Simulation summary

## rhombohedral Ti$_{7}$Sn$_{4}$ (R$\bar{3}$m, #166)
MACE-MPA-0 (machine-learned potential) results
shear modulus (Hill average): 25.61 GPa
Young's modulus (Hill average): 70.97 GPa
elastic constant C11: 151.8 GPa
elastic constant C12: 83.52 GPa
elastic constant C13: 58.92 GPa
elastic constant C33: 228.8 GPa

## trigonal ZrMoCN (P3m1, #156)
PET-OMat-S (machine-learned potential) results
shear modulus (Hill average): 119.1 GPa
Young's modulus (Hill average): 309.8 GPa
elastic constant C11: 426.3 GPa
elastic constant C12: 147.0 GPa
elastic constant C13: 152.3 GPa
elastic constant C33: 596.8 GPa

## trigonal BaMnWO$_{6}$ (P312, #149)
MACE-MPA-0 (machine-learned potential) results
shear modulus (Hill average): 36.20 GPa
Young's modulus (Hill average): 95.61 GPa
elastic constant C11: 181.4 GPa
elastic constant C12: 83.16 GPa
elastic constant C13: 45.19 GPa
elastic constant C33: 120.0 GPa

## hexagonal Ca$_{2}$In (P$\bar{6}$2m, #189)
PET-OMAD-S (machine-learned potential) results
shear modulus (Hill average): 14.76 GPa
Young's modulus (Hill average): 37.77 GPa
elastic constant C11: 51.74 GPa
elastic constant C12: 18.45 GPa
elastic constant C13: 22.91 GPa
elastic constant C33: 31.03 GPa

## monoclinic Dy$_{2}$Si$_{2}$O$_{7}$ (C2/m, #12)
SevenNet-l3i5+D3(BJ) (machine-learned potential) results
shear modulus (Hill average): 57.68 GPa
Young's modulus (Hill average): 152.7 GPa
Poisson's ratio (Hill average): 0.323
longitudinal speed of sound in a polycrystal: 6.242 km/s
transverse speed of sound in a polycrystal: 3.189 km/s
elastic Debye temperature: 450.9 K

## tetragonal CoNi$_{3}$Cu$_{4}$ (P$\bar{4}$m2, #115)
PET-OMat-S (machine-learned potential) results
shear modulus (Hill average): 68.06 GPa
Young's modulus (Hill average): 180.7 GPa
elastic constant C11: 223.8 GPa
elastic constant C12: 149.8 GPa
elastic constant C13: 149.0 GPa
elastic constant C33: 226.0 GPa

## tetragonal Ag$_{2}$NiSnS$_{4}$ (I$\bar{4}$, #82)
PET-OMat-S (machine-learned potential) results
shear modulus (Hill average): 13.34 GPa
Young's modulus (Hill average): 37.08 GPa
highest zone-centre vibration of the computed cell: 304.7 cm⁻¹
Poisson's ratio (Hill average): 0.390

## hexagonal ScCl$_{3}$ (P6$_{3}$/m, #176)
GGA-PBEsol results
shear modulus (Hill average): 7.54 GPa
Young's modulus (Hill average): 18.40 GPa
elastic constant C11: 6.64 GPa
elastic constant C12: 1.68 GPa
elastic constant C13: 6.21 GPa

## SrAgAs (I41md)
PET-MAD-S 1.6 (machine-learned potential) results
shear modulus (Hill average): 23.59 GPa
Young's modulus (Hill average): 61.63 GPa
energy relative to the P-6m2 structure: 18.02 meV/atom
Poisson's ratio (Hill average): 0.306
longitudinal speed of sound in a polycrystal: 3.792 km/s
transverse speed of sound in a polycrystal: 2.004 km/s

## Pb2HgS2I2 (C2/m)
rev-vdW-DF2 results
shear modulus (Hill average): 9.76 GPa
Young's modulus (Hill average): 25.60 GPa
Poisson's ratio (Hill average): 0.311
longitudinal speed of sound in a polycrystal: 2.283 km/s
transverse speed of sound in a polycrystal: 1.195 km/s

## orthorhombic Ni$_{3}$Pt$_{9}$Al$_{4}$ (Amm2, #38)
SevenNet-l3i5 (machine-learned potential) results
shear modulus (Hill average): 64.14 GPa
Young's modulus (Hill average): 174.5 GPa
Poisson's ratio (Hill average): 0.361
longitudinal speed of sound in a polycrystal: 4.458 km/s
transverse speed of sound in a polycrystal: 2.082 km/s
elastic Debye temperature: 287.5 K

## tetragonal HfCuSi$_{2}$ (P4/nmm, #129)
SevenNet-l3i5 (machine-learned potential) results
shear modulus (Hill average): 67.79 GPa
Young's modulus (Hill average): 175.8 GPa
elastic constant C11: 221.0 GPa
elastic constant C12: 125.0 GPa
elastic constant C13: 105.2 GPa
elastic constant C33: 191.3 GPa

## tetragonal Hf$_{4}$TiN$_{4}$ (I4/m, #87)
MACE-MPA-0 (machine-learned potential) results
shear modulus (Hill average): 124.2 GPa
Young's modulus (Hill average): 315.6 GPa
elastic constant C11: 358.9 GPa
elastic constant C12: 158.7 GPa
elastic constant C13: 136.6 GPa
elastic constant C33: 492.3 GPa

## monoclinic Rb$_{3}$KHg$_{2}$Pb$_{2}$ (Pm, #6)
PET-OMAD-S (machine-learned potential) results
shear modulus (Hill average): 5.71 GPa
Young's modulus (Hill average): 14.53 GPa
Poisson's ratio (Hill average): 0.271
longitudinal speed of sound in a polycrystal: 1.790 km/s
transverse speed of sound in a polycrystal: 1.003 km/s
elastic Debye temperature: 96.70 K

## trigonal Nb$_{4}$Al$_{3}$Mo$_{2}$ (P$\bar{3}$m1, #164)
MACE-MPA-0 (machine-learned potential) results
shear modulus (Hill average): 42.28 GPa
Young's modulus (Hill average): 118.3 GPa
elastic constant C11: 247.4 GPa
elastic constant C12: 175.5 GPa
elastic constant C13: 145.3 GPa
elastic constant C33: 331.5 GPa

## LuWN3 (R3c)
PET-OMat-S (machine-learned potential) results
shear modulus (Hill average): 46.95 GPa
Young's modulus (Hill average): 129.2 GPa
elastic constant C11: 364.8 GPa
elastic constant C12: 170.2 GPa
elastic constant C13: 97.14 GPa
elastic constant C33: 203.2 GPa